Simulation summary

| formula | symmetry | theory | result |
|---|---|---|---|
| C₆H₃N₂SBr | P1̄ | r2SCAN+rVV10 shifted to the HSE06 gap | refractive index at 589 nm in a direction 18° from the a axis 1.64; index of refraction at 42° to the b-axis for a wavelength of 589 nm 2.24; principal index of refraction at λ = 589 nm with vibration direction 28° from c 2.38 |
| NaICl₃ | C2/m | r2SCAN+rVV10 shifted to the HSE06 gap | refractive index at 589 nm in a direction 25° from the a axis 1.76; real part of the refractive index for E ∥ b at 589 nm 2.96; principal index of refraction at λ = 589 nm with vibration direction 23° from c 5.09 |
| Zn3GaB6PO12 | R3m | r2SCAN shifted to the HSE06 gap | n_o(589 nm) 1.86; refractive index at 589 nm for light polarized along c 1.89 |
| Ca7SeCl12 | R-3 | r2SCAN+rVV10 shifted to the HSE06 gap | n_o(589 nm) 1.71; refractive index at 589 nm for light polarized along c 1.72 |
| RbNaAgH₃ | P2₁/m | r2SCAN shifted to the HSE06 gap | refractive index at 589 nm in a direction 24° from the a axis 1.82; principal index of refraction at λ = 589 nm with vibration direction 41° from c 1.90; real part of the refractive index for E ∥ b at 589 nm 2.04 |
| Na₂SiSe₄ | C2/m | r2SCAN+rVV10 shifted to the HSE06 gap | principal index of refraction at λ = 589 nm with vibration direction 7° from c 2.32; real part of the refractive index for E ∥ b at 589 nm 2.46; refractive index at 589 nm for light polarized almost perpendicular to the bc plane 3.27 |
| CdCoCl₄ | C2/m | r2SCAN+U+rVV10 shifted to the HSE06 gap | refractive index at 589 nm normal to the bc plane 1.85; real part of the refractive index for E ∥ b at 589 nm 1.90; refractive index at 589 nm for light polarized along c 1.91 |
| Na₂PuO₂Cl₄ | C2/m | r2SCAN shifted to the HSE06 gap | principal index of refraction at λ = 589 nm with vibration direction 26° from c 1.77; real part of the refractive index for E ∥ b at 589 nm 1.82; refractive index at 589 nm in a direction 22° from the a axis 1.83 |
| LiNbBr₆ | R3̄ | r2SCAN+rVV10 shifted to the HSE06 gap | n_o(589 nm) 3.05; refractive index at 589 nm for light polarized along c 3.25 |
| SrMo₂O₅(SeO₃)₂ | P1̄ | r2SCAN+rVV10 shifted to the HSE06 gap | refractive index at 589 nm normal to the bc plane 2.00; principal index of refraction at λ = 589 nm with vibration direction 4° from c 2.17; index of refraction at 3° to the b-axis for a wavelength of 589 nm 2.21 |
| Rb₂NaInAs₂ | Ibam | r2SCAN+rVV10 shifted to the HSE06 gap | refractive index along the a axis at 589 nm 3.04; real part of the refractive index for E ∥ b at 589 nm 3.12; refractive index at 589 nm for light polarized along c 3.28 |
| TlMn(SO₄)₂ | P1̄ | r2SCAN+U shifted to the HSE06 gap | index of refraction at 48° to the b-axis for a wavelength of 589 nm 1.74; principal index of refraction at λ = 589 nm with vibration direction 39° from c 1.94; refractive index at 589 nm in a direction 44° from the a axis 1.96 |
| K₂Y₂US₆ | C2/m | r2SCAN+rVV10 shifted to the HSE06 gap | refractive index at 589 nm normal to the ab plane 2.01; refractive index at 589 nm in a direction 5° from the a axis 2.19; index of refraction at 5° to the b-axis for a wavelength of 589 nm 2.19 |
| Sn₂(SO₄)₃ | R3̄ | r2SCAN shifted to the HSE06 gap | n_o(589 nm) 1.69; refractive index at 589 nm for light polarized along c 1.70 |
| Cs₂PtTe₂ | Immm | r2SCAN+rVV10 shifted to the HSE06 gap | refractive index along the a axis at 589 nm 3.40; real part of the refractive index for E ∥ b at 589 nm 2.80; refractive index at 589 nm for light polarized along c 2.27 |
| V2O3F3 | P1 | r2SCAN+U shifted to the HSE06 gap | index of refraction at 35° to the b-axis for a wavelength of 589 nm 1.90; refractive index at 589 nm in a direction 35° from the a axis 2.30; principal index of refraction at λ = 589 nm with vibration direction 43° from c 2.39 |
| Rb₂PoTe₃O₁₂ | R3̄m | r2SCAN shifted to the HSE06 gap | n_o(589 nm) 2.02; refractive index at 589 nm for light polarized along c 2.07 |
| K7TaAs4 | Pmn21 | r2SCAN+rVV10 shifted to the HSE06 gap | refractive index along the a axis at 589 nm 3.50; real part of the refractive index for E ∥ b at 589 nm 3.40; refractive index at 589 nm for light polarized along c 3.41 |
| Cd(OH)Cl | P6₃mc | r2SCAN+rVV10 shifted to the HSE06 gap | n_o(589 nm) 1.87; refractive index at 589 nm for light polarized along c 1.85 |
| K₂SnF₄ | Fdd2 | r2SCAN shifted to the HSE06 gap | refractive index along the a axis at 589 nm 1.60; real part of the refractive index for E ∥ b at 589 nm 1.60; refractive index at 589 nm for light polarized along c 1.56 |
| BiBO3 | R-3c | r2SCAN shifted to the HSE06 gap | n_o(589 nm) 2.18; refractive index at 589 nm for light polarized along c 2.11 |
| Sr₃US₆ | R3̄c | r2SCAN+rVV10 shifted to the HSE06 gap | n_o(589 nm) 2.67; refractive index at 589 nm for light polarized along c 2.54 |
| K₂Zn₃RuF₁₂ | R3̄m | r2SCAN shifted to the HSE06 gap | n_o(589 nm) 1.50; refractive index at 589 nm for light polarized along c 1.51 |
| WS₈Cl₆ | P1̄ | r2SCAN+rVV10 shifted to the HSE06 gap | principal index of refraction at λ = 589 nm with vibration direction 9° from c 2.31; refractive index at 589 nm normal to the bc plane 2.42; real part of the refractive index for E ∥ b at 589 nm 2.58 |